Calculated properties

When rock-salt SrS (space group Fm-3m) is calculated with DFT-HSE06, the TO(Γ) frequency is 181 cm^-1. Experimentally, SrS (Fm-3m) has a zone-centre TO phonon of 185 cm⁻¹.